Formula & Space group & System & Theory & Remark & Result & expt. \\
\hline
InLuYF$_7$ & Amm2 & - & DFT (PBEsol) & - & lowest optical phonon frequency at Γ (imaginary shown as negative) -62.90 cm⁻¹; relative permittivity ε$_r$ (electronic contribution, averaged over directions) 2.677; zero-frequency electronic refractive index (directional average) 1.636 & - \\
In$_2$MnSc$_3$ & P4/mmm & - & r2SCAN meta-GGA & doubtful & lowest optical phonon frequency at Γ (imaginary shown as negative) 77.59 cm⁻¹ & - \\
ordered BaSe$_{0.25}$Te$_{0.75}$ & Pmmm & at 1.5 GPa & r2SCAN meta-GGA & - & lowest optical phonon frequency at Γ (imaginary shown as negative) 42.95 cm⁻¹; relative permittivity ε$_r$ (electronic contribution, averaged over directions) 5.330; zero-frequency electronic refractive index (directional average) 2.309 & - \\
Ag$_3$K$_3$As$_2$ & R$\bar{3}$m & - & r2SCAN meta-GGA & - & lowest optical phonon frequency at Γ (imaginary shown as negative) 64.04 cm⁻¹; relative permittivity ε$_r$ (electronic contribution, averaged over directions) 7.243; zero-frequency electronic refractive index (directional average) 2.691 & - \\
Cu$_2$Ni$_3$Co & P2/m & - & r2SCAN meta-GGA & - & lowest optical phonon frequency at Γ (imaginary shown as negative) 111.8 cm⁻¹ & - \\
TaLi$_3$Se$_2$Te$_2$ & Cmm2 & - & HSE06 hybrid DFT & - & lowest optical phonon frequency at Γ (imaginary shown as negative) 41.55 cm⁻¹ & - \\
AlCo$_2$Si$_2$ & P$\bar{3}$m1 & +1% biaxial strain in the (0001) plane & r2SCAN meta-GGA & - & lowest optical phonon frequency at Γ (imaginary shown as negative) 213.0 cm⁻¹ & - \\
Co$_4$W$_2$NbZrTa$_4$ & Amm2 & - & PET-OMAD-S (machine-learned potential) & - & lowest optical phonon frequency at Γ (imaginary shown as negative) 86.49 cm⁻¹ & - \\
La$_2$H$_2$ClI$_3$ & P3m1 & - & r2SCAN+D3(BJ) & - & lowest optical phonon frequency at Γ (imaginary shown as negative) 16.69 cm⁻¹ & - \\
Ta2Ir & I4/mmm & - & r2SCAN meta-GGA & - & lowest optical phonon frequency at Γ (imaginary shown as negative) 110.5 cm⁻¹ & - \\
LiCN & Pnma & - & PET-MAD-S 1.6 (machine-learned potential) & doubtful: it relaxed to a cell whose proportions differ from the given one's by over 8% & lowest optical phonon frequency at Γ (imaginary shown as negative) 59.27 cm⁻¹ & - \\
GaCuW$_2$ & Pmmm & - & optPBE-vdW & - & lowest optical phonon frequency at Γ (imaginary shown as negative) -52.98 cm⁻¹ & - \\
SrSe & R3m & - & r2SCAN meta-GGA & - & lowest optical phonon frequency at Γ (imaginary shown as negative) 90.10 cm⁻¹; average κ$_L$ at 300 K 5.788 W/m-K; κ$_L$ perpendicular to c at 300 K 5.783 W/m-K; c-axis phonon thermal conductivity κ$_{ph}$ at T = 300 K 5.798 W/m-K; mean κ$_{lat}$ of the monoisotopic crystal at T = 300 K 6.002 W/m-K & - \\
NiTi$_2$ & I4/mcm & - & PET-OMat-S (machine-learned potential) & - & lowest optical phonon frequency at Γ (imaginary shown as negative) 119.4 cm⁻¹ & - \\
BaB$_2$PbO$_6$ & R$\bar{3}$ & +3% biaxial strain in the (10-10) plane, other dimensions held & r2SCAN meta-GGA & - & lowest optical phonon frequency at Γ (imaginary shown as negative) 70.47 cm⁻¹; relative permittivity ε$_r$ (electronic contribution, averaged over directions) 3.638; zero-frequency electronic refractive index (directional average) 1.907 & - \\
Ca2HfOS3 & Immm & - & HSE06 hybrid DFT & - & lowest optical phonon frequency at Γ (imaginary shown as negative) -123.9 cm⁻¹ & - \\
ZrLiNaSe$_3$ & C2/m & +1.6% biaxial strain in the (001) plane & r2SCAN meta-GGA & - & lowest optical phonon frequency at Γ (imaginary shown as negative) 65.03 cm⁻¹ & - \\
P$_2$S$_3$ & P2$_1$/c & - & rVV10 & - & lowest optical phonon frequency at Γ (imaginary shown as negative) 19.60 cm⁻¹ & - \\
PtHfGe$_2$ & P4/nmm & on the lattice of HfCoGe2 & HSE06 hybrid DFT & - & lowest optical phonon frequency at Γ (imaginary shown as negative) 77.20 cm⁻¹ & - \\
Cr$_4$MnCdSe$_8$ & F$\bar{4}$3m & on the lattice of MgMnCr4Se8 & DFT (PBEsol) & - & lowest optical phonon frequency at Γ (imaginary shown as negative) 80.40 cm⁻¹ & - \\
AlPt$_2$TiSr & I$\bar{4}$m2 & - & PET-MAD-S 1.6 (machine-learned potential) & - & lowest optical phonon frequency at Γ (imaginary shown as negative) 105.3 cm⁻¹ & - \\
Hf3TiRh2 & P4mm & -2.25% biaxial strain in the (001) plane, other dimensions held & r2SCAN meta-GGA & - & lowest optical phonon frequency at Γ (imaginary shown as negative) 71.24 cm⁻¹ & - \\
AlIn$_2$N$_2$As & P3m1 & - & DFT (PBEsol) & - & lowest optical phonon frequency at Γ (imaginary shown as negative) 21.18 cm⁻¹ & - \\
RhPdZnAl & P4mm & +3% uniaxial strain along [110], other dimensions held & r2SCAN meta-GGA & - & lowest optical phonon frequency at Γ (imaginary shown as negative) 106.9 cm⁻¹ & - \\
AlInCaGe$_2$ & P3m1 & - & DFT (PBEsol) & - & lowest optical phonon frequency at Γ (imaginary shown as negative) 69.69 cm⁻¹ & - \\
Cu$_3$LaGe & Cm & - & PET-OMat-S (machine-learned potential) & - & lowest optical phonon frequency at Γ (imaginary shown as negative) 30.25 cm⁻¹ & - \\
ordered Mg$_{0.5}$Zn$_{0.5}$O & P4/mmm & -1.5% uniaxial strain along [110] & DFT (PBEsol) & - & lowest optical phonon frequency at Γ (imaginary shown as negative) 177.1 cm⁻¹; average κ$_L$ at 300 K 17.77 W/m-K; κ$_L$ perpendicular to c at 300 K 18.61 W/m-K; c-axis phonon thermal conductivity κ$_{ph}$ at T = 300 K 16.08 W/m-K; mean κ$_{lat}$ of the monoisotopic crystal at T = 300 K 18.24 W/m-K & - \\
YOF & P2$_1$/c & - & r2SCAN meta-GGA & - & lowest optical phonon frequency at Γ (imaginary shown as negative) 61.89 cm⁻¹; relative permittivity ε$_r$ (electronic contribution, averaged over directions) 3.068; zero-frequency electronic refractive index (directional average) 1.752 & YOF (orthorhombic): refractive index = 1.76 (at 589 nm) \\
ScAlGa & Cmcm & - & HSE06 hybrid DFT & - & lowest optical phonon frequency at Γ (imaginary shown as negative) 106.6 cm⁻¹ & - \\
Rh$_3$V$_2$ & Immm & - & DFT (PBEsol) & - & lowest optical phonon frequency at Γ (imaginary shown as negative) 94.14 cm⁻¹ & - \\
Mo$_5$Ti$_3$ & Cmmm & - & EAM (force field) & - & lowest optical phonon frequency at Γ (imaginary shown as negative) 144.8 cm⁻¹ & - \\
anatase HfO2 & I41/amd & - & DFT (PBEsol) & - & lowest optical phonon frequency at Γ (imaginary shown as negative) 116.5 cm⁻¹; average κ$_L$ at 300 K 17.20 W/m-K; κ$_L$ perpendicular to c at 300 K 21.20 W/m-K; c-axis phonon thermal conductivity κ$_{ph}$ at T = 300 K 9.190 W/m-K; mean κ$_{lat}$ of the monoisotopic crystal at T = 300 K 17.27 W/m-K & HfO2 (monoclinic, P21/c): thermal conductivity = 1.14 W/(m K), thermal conductivity = 1.67 W/(m K) (311 K); HfO2 (phase not stated): thermal conductivity = 1.1 W/(m K) (298 K) \\